DFT results

The (111) surface of YGa3 (Pm-3m) (14.6 Å film) was studied in DFT-LDA, where its density of states within about 0.2 eV of the Fermi level equals 0.374 states/eV per atom.